Calculated properties

LAK on r2SCAN geometries predicts that the metal with the most spin at an O vacancy holding one H (charge 0; with one electron trapped on metals) in amorphous InGaZnO4 with a low mass density of 5.53 g cm⁻³ (remark: not checked against measurements; a learned potential made the glass; the isotropic part lacks core polarization; such forms are almost never the stable ones; some sites may ionize in a larger cell; some sites aren't minima in HSE06) has an isotropic ⁶⁹Ga hyperfine coupling, mean over 4 sites where that is Ga of 2199 MHz, a lowest isotropic ⁶⁹Ga hyperfine coupling constant among 4 sites where that is Ga of 1374 MHz, a highest ⁶⁹Ga Fermi-contact hyperfine coupling across 4 sites where that is Ga of 3442 MHz and a 1σ scatter of the ⁶⁹Ga Fermi contact term A_iso across 4 sites where that is Ga of 986 MHz.